r²SCAN gives Zr₃Ag₂Zn₂ (#139) a mass per unit volume of 7.92 g/cc, a decomposition energy (negative if stable) of 35 meV atom⁻¹, an atomisation energy per atom of 3.87 eV/atom and a DOS at the Fermi level of 0.52 per eV per atom. r²SCAN predicts that TlBaHfTaO6 (F-43m) has a mass per unit volume of 9.50 g/cc and an atomisation energy per atom of 6.60 eV/atom. r²SCAN predicts that Cs₂SmYS₄ (#51) has a mass per unit volume of 4.42 g/cc. r²SCAN gives Mg₂Co₁₂Ni₈GaB₆ (#225) a mass per unit volume of 7.82 g/cc, an atomisation energy per atom of 4.94 eV/atom and a DOS at the Fermi level of 0.686 per eV per atom. r2SCAN+rVV10 predicts that Sr₅Al₅Ge (#187) has a mass per unit volume of 3.52 g/cc, a decomposition energy (negative if stable) of 27 meV atom⁻¹, an atomisation energy per atom of 3.33 eV/atom and a DOS at the Fermi level of 0.37 per eV per atom. r²SCAN gives Li₂TaAl₅ (#123) a mass per unit volume of 4.28 g/cc, an atomisation energy per atom of 3.82 eV/atom and a DOS at the Fermi level of 0.406 per eV per atom. r²SCAN gives KCuC₂ (#123) a mass per unit volume of 2.36 g/cc and an atomisation energy per atom of 4.77 eV/atom. r2SCAN+U predicts that Rb2GeTe3O12 (R-3m) (no spin) has a mass per unit volume of 5.43 g/cc. r2SCAN+rVV10 predicts that Pd₃Pb₃Bi₄ (#63) has a mass per unit volume of 11.31 g/cc, a decomposition energy (negative if stable) of 26 meV atom⁻¹, an atomisation energy per atom of 3.46 eV/atom and a DOS at the Fermi level of 0.36 per eV per atom. r²SCAN gives ThAl4C4 (I4/m) a mass per unit volume of 5.73 g/cc, a decomposition energy (negative if stable) of -29 meV atom⁻¹ and an atomisation energy per atom of 5.98 eV/atom. r²SCAN gives PdIn₂ (#229) a mass per unit volume of 8.92 g/cc, a decomposition energy (negative if stable) of 60 meV atom⁻¹, an atomisation energy per atom of 3.40 eV/atom and a DOS at the Fermi level of 0.25 per eV per atom. r²SCAN predicts that WRe₂Rh₃ (#13) has a mass per unit volume of 16.85 g/cc, a decomposition energy (negative if stable) of 14 meV atom⁻¹, an atomisation energy per atom of 6.78 eV/atom and a DOS at the Fermi level of 0.47 per eV per atom. r²SCAN gives ScGeS (#129) a mass per unit volume of 4.56 g/cc, a decomposition energy (negative if stable) of 138 meV atom⁻¹, an atomisation energy per atom of 4.94 eV/atom and a DOS at the Fermi level of 0.32 per eV per atom. r²SCAN gives WReAlSi (P4/nmm) a mass per unit volume of 12.55 g/cc, a decomposition energy (negative if stable) of 88 meV atom⁻¹, an atomisation energy per atom of 6.25 eV/atom and a DOS at the Fermi level of 0.22 per eV per atom. r2SCAN+rVV10 gives ilmenite-type potassium metaantimonate a mass per unit volume of 4.57 g/cc, a decomposition energy (negative if stable) of 12 meV atom⁻¹ and an atomisation energy per atom of 4.29 eV/atom. r²SCAN predicts that Ag₂HfO₃ (#182) has a mass per unit volume of 8.18 g/cc, a decomposition energy (negative if stable) of 42 meV atom⁻¹ and an atomisation energy per atom of 5.37 eV/atom. r2SCAN+rVV10 predicts that InCrNbO₇ (#148) has a mass per unit volume of 4.63 g/cc, a decomposition energy (negative if stable) of 87 meV atom⁻¹ and an atomisation energy per atom of 5.44 eV/atom. r2SCAN+rVV10 predicts that NbTeSeI₂ (#2) has a mass per unit volume of 5.73 g/cc, a decomposition energy (negative if stable) of 15 meV atom⁻¹ and an atomisation energy per atom of 3.56 eV/atom. HSE06+D3 predicts that Bi₇Cu₈Au(P₂Se₆)₈ (#5) has a mass per unit volume of 5.78 g/cc and a decomposition energy (negative if stable) of 10 meV atom⁻¹. r²SCAN predicts that Ti₂TaAu₂N₂ (#166) has a mass per unit volume of 12.46 g/cc, an atomisation energy per atom of 5.85 eV/atom and a DOS at the Fermi level of 0.611 per eV per atom. PBEsol predicts that La₅ON₄ (#87) has a mass per unit volume of 7.16 g/cc, a decomposition energy (negative if stable) of 1 meV atom⁻¹ and a DOS at the Fermi level of 0.19 per eV per atom. r²SCAN gives ScAsS (Cmce) a mass per unit volume of 4.61 g/cc, a decomposition energy (negative if stable) of 63 meV atom⁻¹, an atomisation energy per atom of 4.80 eV/atom and a DOS at the Fermi level of 0.01 per eV per atom. r2SCAN+U gives LiNd₃CuTi(SO₄)₄(TeO₃)₄ (#1) a mass per unit volume of 4.68 g/cc. r²SCAN predicts that HfPd₄PtPb₂ (#139) has a mass per unit volume of 12.44 g/cc, a decomposition energy (negative if stable) of 78 meV atom⁻¹, an atomisation energy per atom of 4.82 eV/atom and a DOS at the Fermi level of 0.32 per eV per atom.